crystal & system & theory & remark & trap energy ET − EV for the -1/-2 transition, referenced to the Si valence band [eV] \\
\hline
a Si vacancy near the interface of SiO2 on Si(001) (model 3) & 3.4 Å into the Si from interface 1 & r²SCAN & one site in one model; one charge is only metastable; includes a wider rearrangement of the stack; the same calculation in HSE06 missed its lab check & 1.03 \\